We ran DD-r2SCANH on AlBN2 (R3m) (+2.25% shear strain between [1-100] and [0001]) and found that its calculated direct band gap is 5.971 eV. We ran r²SCAN on Ba2CaS3 (P-3m1) and found that its calculated direct band gap is 2.821 eV. We ran r2SCAN+D3(BJ) on Sr2ZrPdO6 (Fm-3m) and found that its ε∞ (isotropic average) is 5.758, its orientationally averaged refractive index in the long-wavelength limit is 2.400 and its birefringence Δn (ne − no) is 0.000. When Al2S3 (P61) is measured, the band gap is 4.1 eV. We ran r2SCAN+rVV10 on Al2S3 (dialuminum trisulfide) (R-3) and found that its calculated direct band gap is 2.853 eV.